We ran LAK on r²SCAN geometries on a Ga atom (bonded to 4 O at 1.82 to 1.88 Å) (the 2nd highest in coupling of 3 such) in InGaZnO4 in a low-density amorphous state at 4.75 g/cm³ (defect-free, quenched sample 2) (remark: such values missed their lab check; a learned potential made the glass) and found that its ⁷¹Ga quadrupolar coupling constant C_Q is 12.5 MHz.